First-principles data

With PBEsol, we obtain for orthorhombic Cd₂HfZrN₄ (Imma) (Imma order with 62% unlike pairs) a bulk modulus B of 201 GPa.

Calculations on CoAl5 (P4/mmm) with r2SCAN yield a bulk modulus B of 113 GPa.

Calculations on tetragonal BaPbCl₄ (P4/mmm) with PBEsol yield a bulk modulus B of 38 GPa.

With r2SCAN, we obtain for tetragonal CaGdSeS (P4mm) (remark: not the ground state) a bulk modulus B of 71 GPa.

Calculations on cubic TiMnIrSn (F4̄3m) with BLYP yield a bulk modulus B of 176 GPa.

With PBEsol, we obtain for monoclinic Cr₂TaMoC₄ (P2/m) a bulk modulus B of 309 GPa.

Calculations on rhombohedral NaCdI₃ (R3̄) with r2SCAN yield a bulk modulus B of 19 GPa.

With r2SCAN, we obtain for C15 LuNi₂ (on the lattice of PuNi2) a bulk modulus B of 121 GPa.

Calculations on RbMgLiTe2 (I-4m2) with PBEsol yield a bulk modulus B of 20 GPa.

Calculations on orthorhombic Co₆PdCu (Pmm2) with PET-OMat-S (machine-learned potential) yield a bulk modulus B of 177 GPa.

With PET-OMat-S (machine-learned potential), we obtain for orthorhombic Ni₅Cu₂Al₇ (Cmmm) a bulk modulus B of 146 GPa.

Calculations on Cr2O (Pbcn) (on the lattice of Cr2N) with r2SCAN yield a bulk modulus B of 300 GPa.

Calculations on PtIn2 (I4/mcm) (on the lattice of RhIn2) with MACE-MPA-0 (machine-learned potential) yield a bulk modulus B of 95 GPa.

Calculations on hexagonal YNiGe (P6₃/mmc) with PET-OMat-S (machine-learned potential) yield a bulk modulus B of 96 GPa.

With SevenNet-l3i5 (machine-learned potential), we obtain for Sr2ScPt4Ga3 (P-4m2) a bulk modulus B of 94 GPa.

With r2SCAN, we obtain for tetragonal Zr₂CrAg (P4/mmm) a bulk modulus B of 118 GPa.

With MACE-MPA-0 (machine-learned potential), we obtain for HgBe6Te7 (I-4m2) a bulk modulus B of 60 GPa.

Calculations on tetragonal Li₂RaSiSe₄ (I4̄2m) with PBEsol yield a bulk modulus B of 37 GPa.

Calculations on monoclinic Y₄SnWS₂ (P2/m) with PET-OMAD-S (machine-learned potential) yield a bulk modulus B of 83 GPa.

With MACE-MPA-0 (machine-learned potential), we obtain for tetragonal Lu₃PdNi₂ (P4/mmm) (on the lattice of Sc3PdNi2) a bulk modulus B of 153 GPa.

Calculations on orthorhombic Pt₃CuNi₄ (Pmm2) with MACE-MPA-0 (machine-learned potential) yield a bulk modulus B of 211 GPa.

Calculations on Sc8Si4TeSe3 (R-3m) with PBEsol yield a bulk modulus B of 80 GPa.

Calculations on rhombohedral Li₂TlAsI₆ (R3̄) with PBEsol yield a bulk modulus B of 13 GPa.

With PBEsol, we obtain for trigonal InGa₃P₃Sb (P3m1) (on the lattice of InGa3As3Sb) a bulk modulus B of 44 GPa.